{"compound": "Ni2ZnAl2", "space_group": "P4/mbm", "system": "neutral Al-on-Ni antisite, 30-atom cell", "method": "r²SCAN", "mean outward NN displacement Δr around the defect [Å]": 0.046, "maximum host-atom displacement [Å]": 0.365}
{"compound": "SnIn2AgSr", "space_group": "I4mm, #107", "system": "neutral antisite Sn on the In sublattice, 25-atom cell", "method": "r²SCAN", "mean outward NN displacement Δr around the defect [Å]": 0.022, "maximum host-atom displacement [Å]": 0.044}
{"compound": "InNb6Ta", "space_group": "Pm-3, #200", "system": "neutral vacancy on the Ta sublattice, 32-atom cell", "method": "r²SCAN", "mean outward NN displacement Δr around the defect [Å]": -0.003, "maximum host-atom displacement [Å]": 0.024}
{"compound": "Sc4O", "space_group": "Pm-3m, #221", "system": "neutral vacancy on the Sc sublattice (14-fold site), 35-atom cell", "method": "r²SCAN", "mean outward NN displacement Δr around the defect [Å]": 0.343, "maximum host-atom displacement [Å]": 0.423}
{"compound": "Cd5Pb3S6Te2", "space_group": "Cm, #8", "system": "neutral vacancy on the Cd sublattice (site 4 of 5), 32-atom cell", "method": "HSE06", "mean outward NN displacement Δr around the defect [Å]": 0.300, "maximum host-atom displacement [Å]": 1.541}
{"compound": "TiNbNi", "space_group": "Ima2", "system": "neutral Ni vacancy, 24-atom cell", "method": "r²SCAN", "mean outward NN displacement Δr around the defect [Å]": -0.017, "maximum host-atom displacement [Å]": 0.069}
{"compound": "KRb2As", "space_group": "P63/mmc, #194", "system": "neutral vacancy on the As sublattice, 32-atom cell", "method": "r²SCAN", "mean outward NN displacement Δr around the defect [Å]": 0.168, "maximum host-atom displacement [Å]": 0.269}
{"compound": "SnCuScS3", "space_group": "Cmc21, #36", "system": "neutral vacancy on the Sn sublattice, 36-atom cell", "method": "r²SCAN", "mean outward NN displacement Δr around the defect [Å]": 0.058, "maximum host-atom displacement [Å]": 1.558}